Calculated properties

Calculations on a (100) film of HfSi (about 14 Å thick, with Sc for the outermost Hf) with r²SCAN yield an electron work function of 2.20 eV.

Calculations on a (100) slab of Ti2SiGe (C2/m, No. 12) (8.7 Å film) with r2SCAN+rVV10 yield an electron work function of 3.80 eV.

With r²SCAN, we obtain for a (001) slab of ε-cobalt monosilicide (13.2 Å film) an electron work function of 4.57 eV. In the lab, CoSi (P213) shows a work function of 4.87 eV (polycrystal).

Calculations on a (111) slab of PdRu3 (Pm-3m, No. 221) (13.1 Å film) with PBE yield an electron work function of 5.04 eV.